Computed values

HSE06 (relaxed in HSE06) run on interstitial hydrogen in amorphous indium tin oxide (In:Sn = 9:1), Fermi level at the conduction band minimum, against ½H2 (remark: a learned potential made the glass; the activation energy is too high, to judge by measurements on In-Ga-Zn oxides) finished: standard deviation across samples of the minimum formation energy plus long-range diffusion barrier, charge +1 = 0.11 eV
harmonic transition-state theory on r2SCAN+rVV10//rev-vdW-DF2 run on reaction Ru(CH2CHCHCH2)(PhEt)* → Ru(PhEt)* + CH2CHCHCH2* on Ru(0001) precovered with 7.5 NH per nm², 1.59 nm² cell, PhEt: ethylbenzene (remark: the same calculation in rev-vdW-DF2 missed its lab check on clean surfaces' barriers; an adsorbate's ring lies on the surface, and has nearly left its metal; the layer has a lower arrangement that the search missed; the barrier may be far too high, as the path may not begin at the reactant's lowest pose; a lower path may have been missed; only an estimate, as no saddle converged; may be too fast, as any rise to the separated fragments isn't counted) finished: log10 of the forward rate coefficient in s⁻¹ at 200 °C = -5.3, log10 of the forward rate coefficient in s⁻¹ at 300 °C = -1.5, log10 of the forward rate coefficient in s⁻¹ at 400 °C = 1.1
r2SCAN with HSE06 band edges run on Zn4SeS3 [P-43m], Fe on Zn's site, an ordered alloy (remark: a further charge may be stable; this method missed its lab check) finished: maximum stable charge state = 1 e, lowest stable net charge = -1 e
detailed balance with unit sticking on optB88-vdW//rev-vdW-DF2 run on Rh(EtCp)(chd) adsorbed on Rh(100), chd: 1,3-cyclohexadiene (remark: the same calculation in rev-vdW-DF2 missed its lab check on binding energies) finished: base-10 logarithm of the desorption rate constant in s⁻¹ at 200 °C = -2.4, base-10 logarithm of the desorption rate constant in s⁻¹ at 300 °C = 1.0, base-10 logarithm of the desorption rate constant in s⁻¹ at 400 °C = 3.4
TASK on r2SCAN geometries run on Ia-3 phase of In2O3 in which iodine substitutes for 4.17% of the oxygen atoms (1.9×10²¹ dopants per cm³), periodic array of neutral dopants, at the undoped r2SCAN lattice, no spin-orbit coupling (remark: the same calculation in HSE06 missed its lab check) finished: calculated band gap change of the undoped host at the same electron concentration in a jellium background = -0.098 eV, increase in the optical gap ΔEg,opt (undoped host, equal electron density in jellium) = 1.543 eV, optical mass m_opt with the donors replaced by host atoms and jellium at the same free-electron count = 0.458 m₀, Drude plasma frequency of the pristine host with the same electron concentration and a uniform compensating background = 2.40 eV
PBEsol run on t-HfO2:K (P42/nmc) with 6.25% K on the cation sublattice and 4.69% charge-compensating V_O on the O sublattice, stress-free, one quasi-random Hf30K2O61 cell (remark: the same calculation in r2SCAN+rVV10 missed its lab check; the polar phase is strongly distorted; the tetragonal cell is distorted, and is tetragonal only on average) finished: ΔE relative to the polar Pca2_1 phase = -53.8 meV per formula unit
r2SCAN+rVV10 on r2SCAN geometries run on interstitially incorporated Co in amorphous Y2O3, charge -1, Fermi level at mid-gap, mean over cells' lowest sites (remark: not checked against measurements; a learned potential made the glass; charge or spin leaves the guest in some cells; the glass settled further in some cells) finished: E_sol (ref. bulk Co) = 3.18 eV, solution energy relative to a free Co atom = -1.71 eV
binary-encounter-Bethe (BEB) theory on G0W0 levels//ωB97X-D3(BJ) run on gaseous VOCl, name: chlorooxovanadium (remark: not checked against measurements) finished: total electron-impact ionization cross section Q_ion(10 eV) = 0.0346 Å², total electron-impact ionization cross section Q_ion(12 eV) = 0.269 Å², total electron-impact ionization cross section Q_ion(15 eV) = 1.54 Å², total electron-impact ionization cross section Q_ion(20 eV) = 3.59 Å², total electron-impact ionization cross section Q_ion(30 eV) = 6.18 Å², total electron-impact ionization cross section Q_ion(50 eV) = 8.33 Å²
HSE06 run on baddeleyite (ZrO2), Ta at the Zr position next to Al at the Zr position (Ta_Zr–Al_Zr), charge +1, spin 1/2, about C1 symmetry, nucleus: Al with 6 O at 1.85 to 2.07 Å, part of the defect, 2.07 Å from the atom with the most spin (remark: a lower, rearranged state exists) finished: spin density integrated over the atom's Voronoi cell = -0.008 electrons, s contribution to the site's PAW-sphere spin magnetisation = -0.002 electrons, atomic p spin population ρp (PAW sphere) = -0.004 electrons, integrated d spin density inside the atomic PAW sphere = -0.002 electrons
rev-vdW-DF2 run on CH3 adsorbed on Si-terminated tetragonal MoSi2(112) precovered with 6.5 CH3 per nm², 1.24 nm² cell (remark: the surface itself rearranges; the layer rearranges into a higher form than its reference, and a lower one may exist; the layer has a lower arrangement that the search missed; may include a further rebuilding of the surface) finished: net atoms-in-molecules (AIM) charge of the adsorbate = -0.64 e, adsorbate-induced work function change = 0.08 eV, highest adsorbate normal-mode frequency (harmonic approximation) = 3018 cm-1
DD-PBE0 on HSE06 geometries run on ferroelectric orthorhombic HfO2, Ta at the Hf position (Ta_Hf), charge -1, spin 1, about C1 symmetry, nucleus: Ta with 7 O at 2.12 to 2.31 Å, part of the defect and with the most spin (remark: the electron may be partly the host's own) finished: spin density integrated over the atom's Voronoi cell = 1.314 electrons
r2SCAN run on C on O's site with added H near the interface of amorphous Al2O3 on amorphous InGaZnO4, 1.2 Å into the amorphous InGaZnO4 from interface 1 (remark: one site in one model; the passivant doesn't stay bonded at the defect; its depth differs with its charge; this method missed its lab check) finished: O-H bond length, charge state +7 = 0.982 Å, ν̃_harm(O-H), charge state +7 = 3419 cm-1, anharmonic O–H stretching frequency, charge state +7 = 3156 cm-1, harmonic ω(O-D) at charge state +7 = 2489 cm-1, anharmonic O-D stretching frequency, charge state +7 = 2351 cm-1